{"compound": "gas-phase reaction SiHCl2⁻ → SiCl2⁻ + H", "method": "ωB97M-V//ωB97X-D3(BJ)", "remark": "not checked against measurements", "dissociation energy at 0 K [eV]": 3.19}
{"compound": "the gas-phase dissociation NiCl(NH2)⁻ → Ni(NH2)⁻ + Cl", "method": "ωB97M-V//ωB97X-D3(BJ)", "remark": "not checked against measurements; a ground state's spin is unsure", "dissociation energy at 0 K [eV]": 5.53}
{"compound": "gas-phase dissociation Zn(O2CH)⁻ (rearranged) → Zn + O2CH⁻", "method": "ωB97M-V//ωB97X-D3(BJ)", "remark": "not checked against measurements", "dissociation energy at 0 K [eV]": 0.63}
{"compound": "gas-phase reaction Si2F6⁻ → SiF3SiF2⁻ + F", "system": "parent molecule: hexafluorodisilane", "method": "ωB97M-V//ωB97X-D3(BJ)", "remark": "not checked against measurements", "dissociation energy at 0 K [eV]": 4.73}
{"compound": "gas-phase elimination of an atomic bromine anion from BBrI2⁻ to leave BI2", "method": "ωB97M-V//ωB97X-D3(BJ)", "remark": "not checked against measurements", "dissociation energy at 0 K [eV]": 2.07}
{"compound": "gas-phase elimination of an atomic hydrogen anion from GeHBr2⁻ to leave GeBr2", "method": "ωB97M-V//ωB97X-D3(BJ)", "remark": "not checked against measurements", "dissociation energy at 0 K [eV]": 3.70}
{"compound": "gas-phase dissociation SiH3(nBu)⁺ → SiH3 + nBu⁺ (rearranged)", "method": "ωB97M-V//ωB97X-D3(BJ)", "remark": "not checked against measurements", "dissociation energy at 0 K [eV]": 1.10}
{"compound": "gas-phase elimination of an atomic chlorine anion from MoClBr3⁻ to leave MoBr3", "method": "ωB97M-V//ωB97X-D3(BJ)", "remark": "not checked against measurements", "dissociation energy at 0 K [eV]": 2.79}
{"compound": "gas-phase dissociation phenol⁺ → Ph⁺ + OH", "method": "ωB97M-V//ωB97X-D3(BJ)", "remark": "not checked against measurements", "dissociation energy at 0 K [eV]": 4.55}
{"compound": "the gas-phase dissociation AlMe2(PH3)⁺ → AlMe(PH3)⁺ + CH3", "method": "ωB97M-V//ωB97X-D3(BJ)", "remark": "not checked against measurements", "dissociation energy at 0 K [eV]": 3.65}
{"compound": "the gas-phase dissociation YCl3(AsH3)⁺ → YCl2(AsH3) + Cl⁺", "method": "ωB97M-V//ωB97X-D3(BJ)", "remark": "not checked against measurements", "dissociation energy at 0 K [eV]": 9.09}
{"compound": "the gas-phase dissociation InH(NH3)⁻ (in loosely held pieces) → In(NH3) + H⁻", "method": "ωB97M-V//ωB97X-D3(BJ)", "remark": "not checked against measurements", "dissociation energy at 0 K [eV]": 1.89}
{"compound": "gas-phase dissociation SnH3Me⁻ → SnH3⁻ + CH3", "method": "ωB97M-V//ωB97X-D3(BJ)", "remark": "not checked against measurements; the ion is at best metastable", "dissociation energy at 0 K [eV]": 0.43}
{"compound": "gas-phase dissociation MoCl2(NMe2)⁺ → MoCl(NMe2) + Cl⁺", "method": "ωB97M-V//ωB97X-D3(BJ)", "remark": "not checked against measurements", "dissociation energy at 0 K [eV]": 9.59}
{"compound": "gas-phase dissociation ZnEt(OSiMe3)⁺ → Zn(OSiMe3) + C2H5⁺", "method": "ωB97M-V//ωB97X-D3(BJ)", "remark": "not checked against measurements", "dissociation energy at 0 K [eV]": 2.31}
{"compound": "B(CF3)Cl2⁻(g) → BCl2(g) + CF3⁻(g)", "method": "ωB97M-V//ωB97X-D3(BJ)", "remark": "not checked against measurements", "dissociation energy at 0 K [eV]": 3.58}
{"compound": "gas-phase dissociation C6H6⁺ → Ph⁺ + H", "system": "parent molecule: benzene", "method": "ωB97M-V//ωB97X-D3(BJ)", "remark": "not checked against measurements", "dissociation energy at 0 K [eV]": 3.83}
{"compound": "gas-phase dissociation SiMe3(CF3)⁺ → SiMe3 + CF3⁺", "method": "ωB97M-V//ωB97X-D3(BJ)", "remark": "not checked against measurements", "dissociation energy at 0 K [eV]": 3.30}
{"compound": "the gas-phase dissociation Y(iPr-fmd)2⁻ → Y(iPr-fmd) + iPr-fmd⁻", "system": "iPr-fmd: N,N'-diisopropylformamidinato", "method": "ωB97M-V//ωB97X-D3(BJ)", "remark": "not checked against measurements; a ground state's spin is unsure; more diffuse functions might bind the anion more; the ion is at best metastable", "dissociation energy at 0 K [eV]": 2.57}
{"compound": "gas-phase dissociation GeF4(NMe3)⁻ → GeF3(NMe3) + F⁻", "method": "ωB97M-V//ωB97X-D3(BJ)", "remark": "not checked against measurements", "dissociation energy at 0 K [eV]": 2.65}
{"compound": "gas-phase dissociation C2F5CN⁺ (much stretched) → CF3CFCN⁺ + F", "system": "parent molecule: pentafluoropropionitrile", "method": "ωB97M-V//ωB97X-D3(BJ)", "remark": "not checked against measurements; DFT may falsely share the charge between the ion's pieces", "dissociation energy at 0 K [eV]": 2.47}
{"compound": "the gas-phase dissociation RuOF3⁻ → RuF3⁻ + O", "method": "ωB97M-V//ωB97X-D3(BJ)", "remark": "not checked against measurements; a ground state's spin is unsure", "dissociation energy at 0 K [eV]": 4.44}
{"compound": "gas-phase dissociation AsHEt⁺ → AsEt + H⁺", "method": "ωB97M-V//ωB97X-D3(BJ)", "remark": "not checked against measurements", "dissociation energy at 0 K [eV]": 8.50}
{"compound": "gas-phase dissociation SiCl3(NEtMe)⁻ → SiCl3 + NEtMe⁻", "method": "ωB97M-V//ωB97X-D3(BJ)", "remark": "not checked against measurements", "dissociation energy at 0 K [eV]": 3.82}
{"compound": "the gas-phase dissociation VO(NH2)3⁻ → VO(NH2)2⁻ + NH2", "method": "ωB97M-V//ωB97X-D3(BJ)", "remark": "not checked against measurements; unsure, as CCSD(T) disagrees", "dissociation energy at 0 K [eV]": 3.22}
{"compound": "breakup of free Co(CO)2(NO)(N2)⁺ into the CO⁺ fragment ion and its neutral partner Co(CO)(NO)(N2)", "method": "ωB97M-V//ωB97X-D3(BJ)", "remark": "not checked against measurements; spin-contaminated", "dissociation energy at 0 K [eV]": 8.09}
{"compound": "gas-phase dissociation SiCl2(NMe3)⁻ (in loosely held pieces) → SiCl2⁻ + NMe3", "method": "ωB97M-V//ωB97X-D3(BJ)", "remark": "not checked against measurements", "dissociation energy at 0 K [eV]": 0.14}
{"compound": "gas-phase dissociation InMe2(SH)⁺ → InMe(SH)⁺ + CH3", "method": "ωB97M-V//ωB97X-D3(BJ)", "remark": "not checked against measurements", "dissociation energy at 0 K [eV]": 0.62}
{"compound": "gas-phase reaction VO(NH2)⁻ → VO⁻ + NH2", "method": "ωB97M-V//ωB97X-D3(BJ)", "remark": "not checked against measurements", "dissociation energy at 0 K [eV]": 3.47}
{"compound": "gas-phase dissociation AlH(vinyl)⁺ → AlH⁺ + C2H3", "method": "ωB97M-V//ωB97X-D3(BJ)", "remark": "not checked against measurements", "dissociation energy at 0 K [eV]": 3.90}
{"compound": "the gas-phase dissociation GeF(OH)⁻ → Ge(OH)⁻ + F", "method": "ωB97M-V//ωB97X-D3(BJ)", "remark": "not checked against measurements", "dissociation energy at 0 K [eV]": 5.49}
{"compound": "the gas-phase dissociation CoCl2(OH)⁺ (rearranged) → CoCl2 + OH⁺", "method": "ωB97M-V//ωB97X-D3(BJ)", "remark": "not checked against measurements; unsure, as CCSD(T) disagrees", "dissociation energy at 0 K [eV]": 4.34}